DFT results

- actinium bismuth sulfide (Ac3BiS3) (P213): r²SCAN+rVV10 shear modulus G 24 GPa, modulus of elasticity in tension 62 GPa
- gallium nitride (GaN) (R-3): DFT-HSE06 ΔEf -0.35 eV per atom; vs lab value: GaN (P63mc): formation enthalpy -37.7 kcal/mol (N2 equilibrium pressure)